{"formula": "monoclinic Ga2O3", "case": "substitutional Ti impurity at the Ga site, charge 0, spin 1/2, on the Ga site with 6 O at a mean 2.00 Å, about Cs symmetry, nucleus: Ti with 6 O at 1.96 to 2.14 Å, part of the defect and with the most spin", "xc": "DD-PBE0 on HSE06 geometries", "remark": "not checked against measurements", "CQ(⁴⁷Ti) [MHz]": 39.2}